Computed values

W2SSe3 (P3m1), -1.5% uniaxial strain along [1-100] by PBE+D3(BJ) → average Poisson strain 0.254 %
TaN (P6$_3$mc) by PBEsol → N(E) within ~0.2 eV of E$_F$ 0.210 states/eV per atom, Fermi velocity averaged over the Fermi surface 3.202 10⁵ m/s